Q: What does RPBE//r²SCAN+rVV10 give for the reaction Ru(EtCp)2 → Ru(EtCp)* + EtCp* (Ru(EtCp)2 = bis(ethylcyclopentadienyl)ruthenium) on bare Ru(10-10) (0.92 nm² cell) (remark: r2SCAN+rVV10 missed its lab check on barriers; a higher saddle may lie on the way; crowded by its periodic images; its electronic state is in doubt; r2SCAN+rVV10's magnetism here may be an artefact; the saddle may be that of another motion)?
A: The transition-state energy (relative to the separated reactants) is 0.32 eV.

Q: What does transition-state theory on rev-vdW-DF2//r²SCAN+rVV10 give for the reaction Si2Cl6 → Si2Cl5* + Cl* at a full inhibitor layer of butanethiol (bound by BuSH → C4H9S* + ½ H2; 6.1 per nm²) on bare tungsten(110) (10 Pa gas pressure, 1.48 nm² cell) (remark: not checked against measurements; from a constrained structure, not a true saddle; the inhibitors move aside, over an unknown barrier; with estimated vibrations)?
A: The log10 of the rate constant of the reaction from the adsorbed state in s⁻¹ (400 °C) is -39.9.

Task: estimate the transition-state theory on r²SCAN+rVV10 result for the reaction Ru(EtCp)2 → C14H17Ru* + H* (by C-H scission; Ru(EtCp)2 = bis(ethylcyclopentadienyl)ruthenium) at a full inhibitor layer of (dimethylamino)dimethyl(octyl)silane (bound by SiMe2(nOct)(NMe2) → SiC12H28N* + ½ H2; 1.3 per nm²) on bare copper(111) (10 Pa gas pressure, 1.48 nm² cell) (remark: not checked against measurements; an unconfirmed saddle; assumes that the H is carried off; the inhibitors move aside, over an unknown barrier; with estimated vibrations).
Answer: log10 of the net rate per site in s⁻¹, ignoring competing reactions (150 °C) -11.2, log10 of the net rate per site in s⁻¹, ignoring competing reactions (250 °C) -9.1 and log10 of the net rate per site in s⁻¹, ignoring competing reactions (350 °C) -7.7

Task: estimate the transition-state theory on r²SCAN+rVV10 result for (cyclopentadienyl)indium adsorbed on amorphous HfO₂ film surface with an areal OH density of 6.7/nm² (10 Pa gas pressure, 1.19 nm² cell) (remark: not checked against measurements; one patch of a glass that a learned potential made).
Answer: log10 of the equilibrium fractional coverage by the intact molecule, ignoring reactions (250 °C) -4.4